First-principles data

[SevenNet-0 (machine-learned potential)] AuAg7InSn in Pm, No. 6, uniaxial [001] strain of +1.6%, laterally clamped: strain energy Es = 1.472 meV per atom, applied uniaxial stress (σ > 0 for tension) = 1.435 GPa
[Tersoff (force field)] Ge7Si5 in Cm, No. 8, under biaxial strain of -1.2% in the (001) plane: strain energy Es = 3.365 meV per atom, mean in-plane normal stress in the tension-positive convention = -2.116 GPa